ScNbO4 in Cmc21 (+2.4% (001) biaxial strain, out-of-plane dimension fixed) was studied in PET-MAD-S 1.6 (machine-learned potential) (remark: without LO-TO splitting), where its highest optical phonon frequency at Γ equals 904 1/cm.
BaZrS3 in Cmmm was studied in PET-OMat-S (machine-learned potential) (remark: without LO-TO splitting), where its highest optical phonon frequency at Γ equals 366 1/cm.
Ba2CaSnSe3S in Pm was studied in PET-MAD-S 1.6 (machine-learned potential) (remark: without LO-TO splitting), where its highest optical phonon frequency at Γ equals 202 1/cm.
YLuPSbO8 in I-4m2 was studied in PBEsol (remark: without LO-TO splitting), where its highest optical phonon frequency at Γ equals 1006 1/cm.